Simulation summary

Q: What does PET-OMAD-S (machine-learned potential) give for CdHgZn2S4 in #156?
A: The modulus of rigidity (Hill average) is 22.36 GPa, the polycrystalline Young's modulus (Hill) is 60.23 GPa, the elastic stiffness constant C11 is 90.75 GPa, the elastic stiffness constant C12 is 49.69 GPa, the elastic stiffness constant C13 is 47.25 GPa and the elastic stiffness constant C33 is 124.8 GPa.

Q: What does GFN1-xTB (tight binding) give for Al2PAs in P-4m2?
A: The modulus of rigidity (Hill average) is 33.45 GPa, the polycrystalline Young's modulus (Hill) is 86.40 GPa, the elastic stiffness constant C11 is 122.2 GPa, the elastic stiffness constant C12 is 31.47 GPa, the elastic stiffness constant C13 is 54.08 GPa and the elastic stiffness constant C33 is 97.69 GPa.